* cubic copper [Fm-3m], substitutional Ru-S pair (both on Cu sites), 108 atoms in the defect-free supercell: DFT-r2SCAN (remark: not checked against measurements; only an order of magnitude, with no vibrational entropy) equilibrium log₁₀[c_pair/(c1 c2)] in dilute solution at 100 °C (c1 and c2 for unpaired atoms, all concentrations per host atom) 3.7, equilibrium log₁₀[c_pair/(c1 c2)] in dilute solution at 400 °C (c1 and c2 for unpaired atoms, all concentrations per host atom) 2.6